Computed values

When a Zn atom (bonded to 4 O at 1.88 to 2.10 Å) in a-InGaZnO4 (low density, 5.24 g/cc) (defect-free, quenched sample 8) is calculated with DFT-r2SCAN (remark: such values missed their lab check; a learned potential made the glass), the ⁶⁷Zn quadrupole coupling C_Q (eQV_zz/h) is 26.8 MHz and the asymmetry ηQ of the quadrupole coupling tensor is 0.64.